amorphous InGaZnO4, In atom (bonded to 6 O; 3.59 Å from the defect) at an O vacancy (charge +2; the missing O was bonded to 1 In, 1 Ga and 2 Zn; nearest metals Zn at 2.2 Å, Zn at 2.4 Å, In at 2.4 Å, Ga at 3.0 Å and In at 3.6 Å) by LAK on r2SCAN geometries (remark: such values missed their lab check, which had only other elements; a learned potential made the glass; includes a lasting rearrangement of the glass) -> C_Q(¹¹⁵In) -235 MHz
gas-phase reaction Bi(NEt2)3 + H2O → Bi(NEt2)2(OH) + HNEt2 by r2SCAN-D4//PBE0-D3(BJ) (remark: not checked against measurements; the reactants first form a complex; the barrier from the reactants' complex may be much higher) -> single-step enthalpy of the transition state relative to separated reactants at 298 K -17.2 kJ mol⁻¹
pristine (001) facet of monoclinic-phase HfO2, ordered monolayer of the phosphonic acid C12H11O3P (R-PO(OH)2 → RPO3H* + H*, R = biphenyl-4-yl, H* on a surface anion) by optB88-vdW on rev-vdW-DF2 geometries (remark: not checked against measurements; a small difference, which magnifies errors; at one density or more, includes a rearrangement of the surface; at one density or more, protons moved, so the layer isn't quite the equation's product) -> incremental reaction energy per added molecule (2.53 → 3.79 nm⁻², negative if exothermic) -4.1 eV
ordered In0.75Al0.25As in P-43m, #215, Ni_{i} defect, chemically ordered alloy by G₀W₀@r2SCAN + r2SCAN+rVV10 relaxation energies (remark: a lower state may be missing; spin-orbit coupling matters here, and is left out; less sure for a partly filled d or f shell; not converged with the cell's size; not checked against measurements) -> (+/0) thermodynamic transition level above the valence band edge 0.70 eV